First-principles data

formula, symmetry, functional, E_form [eV per atom], measured
Ti-Cu-Zn-In compound TiCuZnIn, Pmmm, r2SCAN, -0.13, -
Mg-Zn-Al compound Mg14ZnAl, P4/mmm, r2SCAN, 0.01, -
tantalum aluminum boride (Ta3Al3B), Fd-3m, r2SCAN, -0.41, -
barium tin iridium oxide (Ba2SnIr3O12), C2, r2SCAN, -1.49, -
CsNpBr4, Cmcm, r2SCAN+rVV10, -1.93, -
C13H15CuN3O6S, P-1, r2SCAN+rVV10, -0.38, -
FrIn4Br5, C2/m, r2SCAN+rVV10, -0.91, -
Ir4Sn3Si, Pm, r2SCAN, -0.30, -
scandium rhodium gallium silicide (Sc3RhGa3Si2), P-62m, r2SCAN, -0.83, -
La5RuIn, P4/mmm, r2SCAN, -0.31, -
Y-Ni-Ga compound YNi2Ga2, P4/nmm, r2SCAN, -0.60, -
platinum silicide (Pt3Si), I4/mcm, r2SCAN, -0.49, Pt3Si (phase not stated): formation enthalpy -210.9 kJ/mol
Li2GeO3, C2/m, r2SCAN, -2.13, -
WMoSe3S, P3m1, r2SCAN+rVV10, -0.75, -
ordered Ta0.25Nb0.75Se2, Pm, r2SCAN+rVV10, -0.99, -
Cd(BrO3)2·2H2O, P212121, r2SCAN+rVV10, -0.56, -
LaCu2GaSn, P4/nmm, r2SCAN, -0.51, -
Cu-Au-Zn compound Cu2Au4Zn, I4/mmm, r2SCAN, -0.07, -
SrCo2P2N, I4/mmm, r2SCAN, -0.82, -
Sr-Pd-Au compound Sr6Pd3Au, P21/m, r2SCAN, -0.52, -
rubidium lanthanum hafnium sulfide (Rb3La3HfS8), R-3m, r2SCAN+rVV10, -2.10, -
niobium ruthenium silicide (NbRu3Si2), P4/mmm, r2SCAN, -0.56, -
Sr-Mg-In-Sn compound Sr2Mg4InSn3, P-4m2, r2SCAN, -0.48, -
lanthanum nickel bismuth antimonide (La2Ni4BiSb3), P-4m2, r2SCAN, -0.67, -